DFT results

PBE+U gives Sr3CoVO7 (Aea2) a largest spin moment on one atom of 2.890 μB.

r2SCAN meta-GGA predicts that ScInN2 (Pmn21) (+0.8% uniaxial strain along [001]) has a mean electron effective mass of 0.35 electron masses.

DFT-LDA gives CdS (P-6m2) (remark: doubtful: it includes the strain energy of another functional's geometry) an energy relative to the zinc blende structure of 258.8 meV/atom.

PET-OMAD-S (machine-learned potential) gives TaNbC (P3m1) (+1.2% uniaxial strain along [1-100]) an energy relative to the unstrained cell of 1.636 meV/atom and a uniaxial stress, positive in tension of 3.212 GPa.

DFT (PBEsol) predicts that LaYPt4Ga4 (P4mm) (at 8 GPa) (remark: doubtful) has a density of states at the Fermi level of 0.583 states/eV per atom.

r²SCAN+rVV10 predicts that PbBr2 (Cmce) (+3% biaxial strain in the (001) plane) has a lattice constant a of 4.592 Å, a lattice constant b of 7.751 Å, a lattice constant c of 12.43 Å, a density of 5.508 g/cm³, a mean distance to the nearest neighbour of 3.055 Å and a shortest distance from Br to its first shell of neighbours of 3.055 Å. In the lab, unstrained PbBr2 (orthorhombic, Pnma) shows a density of 6.69 g/cm³ (298 K).

MACE-MPA-0 (machine-learned potential) gives Ni7Au (Fm-3m) (+4.5% shear strain between [110] and [001]) an energy relative to the unstrained cell of 9.004 meV/atom and a shear stress of 5.418 GPa.

DFT (PBE) gives CrB-type YSi (-2.4% biaxial strain in the (100) plane) a lattice constant a of 4.348 Å, a lattice constant b of 10.30 Å, a lattice constant c of 3.745 Å, a density of 4.631 g/cm³, a mean distance to the nearest neighbour of 2.684 Å and a shortest distance from Si to its first shell of neighbours of 2.454 Å. When YSi (Cmcm) is measured, a = 4.25, c = 3.83 Å (on the paper's own axes). When unstrained YSi (Cmcm) is measured, the density is 4.515 g/cm³ (X-ray).

DFT (PBE) gives ZrSi2O6 (C222) (on the lattice of GeSi2O6) a mean distance to the nearest neighbour of 1.634 Å and a mean distance from the Zr site to its 4 nearest neighbours of 1.938 Å.

DFT (PBEsol) predicts that PbGe (P63mc) (remark: doubtful) has a mean Fermi velocity of 4.847 10⁵ m/s.

BLYP gives simple cubic Bi (Pm-3m) a density of states within about 0.2 eV of the Fermi level of 0.643 states/eV per atom.

WC predicts that CsCl-type NbRu has a density of states within about 0.2 eV of the Fermi level of 1.496 states/eV per atom and a mean Fermi velocity of 3.263 10⁵ m/s.

DFT (PBE) predicts that CoCd8In3 (P63mc) has a lattice constant a of 9.390 Å and a lattice constant c of 7.352 Å.

DFT (PBEsol) predicts that Ti4CN3 (Cmmm) (+1.6% biaxial strain in the (010) plane, other dimensions held) has a density of states within about 0.2 eV of the Fermi level of 0.371 states/eV per atom, an energy relative to the unstrained cell of 10.43 meV/atom and a mean in-plane stress, positive in tension of 10.80 GPa.

PET-MAD-S 1.6 (machine-learned potential) gives MgZnO2 (P-4m2) (-0.5% biaxial strain in the (001) plane) a lowest optical phonon at the zone centre (negative if imaginary) of 185.8 cm⁻¹.

PBE+D3(BJ) gives Se (P3121) (+2% biaxial strain in the (0001) plane, other dimensions held) (remark: doubtful) a mean electronic relative permittivity of 18.16 and a long-wavelength refractive index (mean over directions) of 4.262. In the lab, unstrained Se (gray (trigonal), P3121) shows an electronic permittivity of 7 (in the basal plane, high frequency). In the lab, unstrained Se (trigonal, P3121) shows a refractive index of 2.78 (at 10000 nm, in the basal plane, 300 K, constant from 9 to 23 um).